First-principles data

compound & symmetry & method & result & measured \\
\hline
CsCl-type YPd & - & DFT (r2SCAN) & ρ 7.58 g/cm^3; energy above the convex hull of competing phases 34 meV atom⁻¹; atomization energy per atom 5.00 eV per atom; electronic density of states at the Fermi level N(E_F) 0.56 per eV per atom & - \\
tetragonal PbLu3V4O16 & No. 121 & DFT (r2SCAN) & ρ 6.31 g/cm^3; energy above the convex hull of competing phases 34 meV atom⁻¹; atomization energy per atom 6.24 eV per atom & - \\
tetragonal Ca2Ni6In & No. 141 & DFT (r2SCAN) & ρ 6.98 g/cm^3; energy above the convex hull of competing phases 31 meV atom⁻¹; atomization energy per atom 3.98 eV per atom; electronic density of states at the Fermi level N(E_F) 0.58 per eV per atom & - \\
orthorhombic La2CuGaSi & No. 44 & DFT (r2SCAN) & ρ 6.44 g/cm^3; energy above the convex hull of competing phases 161 meV atom⁻¹; atomization energy per atom 4.37 eV per atom; electronic density of states at the Fermi level N(E_F) 0.68 per eV per atom & - \\
hexagonal Hf2NbN3 & No. 187 & DFT (r2SCAN) & ρ 11.94 g/cm^3; atomization energy per atom 7.10 eV per atom; electronic density of states at the Fermi level N(E_F) 0.359 per eV per atom & - \\
rhombohedral KCoS2 & No. 166 & r2SCAN+rVV10 & ρ 3.73 g/cm^3; energy above the convex hull of competing phases 28 meV atom⁻¹; atomization energy per atom 3.84 eV per atom & - \\
tetragonal CuAlGeSe4 & No. 82 & r2SCAN+rVV10 & ρ 4.97 g/cm^3; energy above the convex hull of competing phases 19 meV atom⁻¹; atomization energy per atom 3.79 eV per atom & CuAlGeSe4 (tetragonal): density 4.76 g/cm³ (X-ray density) \\
trigonal lanthanum oxytelluride & No. 164 & DFT (r2SCAN) & ρ 6.42 g/cm^3; energy above the convex hull of competing phases 112 meV atom⁻¹; atomization energy per atom 6.35 eV per atom & - \\
rhombohedral CaAc3H11 & No. 160 & DFT (r2SCAN) & ρ 6.20 g/cm^3; energy above the convex hull of competing phases 18 meV atom⁻¹; atomization energy per atom 3.21 eV per atom & - \\
hexagonal ScPd3 & No. 194 & DFT (r2SCAN) & ρ 9.56 g/cm^3; atomization energy per atom 4.92 eV per atom; electronic density of states at the Fermi level N(E_F) 0.286 per eV per atom & - \\
orthorhombic SrY4Pt4Au & No. 63 & r2SCAN+rVV10 & ρ 10.21 g/cm^3; energy above the convex hull of competing phases 44 meV atom⁻¹; atomization energy per atom 5.93 eV per atom; electronic density of states at the Fermi level N(E_F) 0.69 per eV per atom & - \\
rhombohedral Zr2BI2 & No. 166 & rev-vdW-DF2 & ρ 6.21 g/cm^3; energy above the convex hull of competing phases 1 meV atom⁻¹; electronic density of states at the Fermi level N(E_F) 0.31 per eV per atom & - \\
tetragonal Zr2As & No. 139 & DFT (r2SCAN) & ρ 7.22 g/cm^3; energy above the convex hull of competing phases 43 meV atom⁻¹; atomization energy per atom 5.76 eV per atom; electronic density of states at the Fermi level N(E_F) 0.61 per eV per atom & - \\
orthorhombic SrLaGe & No. 62 & DFT (r2SCAN) & ρ 4.87 g/cm^3; energy above the convex hull of competing phases 107 meV atom⁻¹; atomization energy per atom 3.82 eV per atom; electronic density of states at the Fermi level N(E_F) 0.65 per eV per atom & - \\
orthorhombic TiPt3 & No. 59 & DFT (PBE) & ρ 17.04 g/cm^3; energy above the convex hull of competing phases 39 meV atom⁻¹; atomization energy per atom 6.30 eV per atom; electronic density of states at the Fermi level N(E_F) 0.42 per eV per atom & - \\
double perovskite barium indium niobate & - & r2SCAN+rVV10 & ρ 6.77 g/cm^3; energy above the convex hull of competing phases -68 meV atom⁻¹; atomization energy per atom 6.08 eV per atom & - \\